C16H12N2O5Pb (C2/c) by r²SCAN+rVV10 -> volume 11 Å³ per atom
C13H9N3O4Se (No. 2) by r²SCAN with spin–orbit coupling -> valence spin splitting 0.00 meV, valence spin splitting coefficient α 0.00 eV Å, conduction spin splitting 0.00 meV, conduction spin splitting coefficient α 0.00 eV Å
TiV2Te6 (No. 12) by r²SCAN+rVV10 -> elastic constant (C46) 6.4 GPa
ScRu2Si2 (No. 139), Ru-99 Mossbauer data by DFT-r2SCAN -> isomer shift against Ru metal (Ru) -0.27 mm/s, quadrupole coupling (Ru) 0.58 mm/s, field gradient Vzz (Ru) 7.51 ×10²¹ V/m², field gradient's asymmetry (Ru) 0.00